{"compound": "Sr3WO6", "space_group": "P21/c", "method": "r2SCAN meta-GGA", "net magnetization [μB per atom]": 0.0}